Simulation summary

When O-site S (next to 2 Al and 1 Ti) in β-TiAl2O5 (Cmcm) (1 in 30) is calculated with RS-DDH, the computed widest gap near the Fermi level is 4.711 eV and the computed gap between filled and empty levels is 4.711 eV.